* Ag2CdGeSe2Te2 (C2), +1% uniaxial strain along [010]: PBEsol (remark: without LO-TO splitting) top zone-centre optical mode 247 1/cm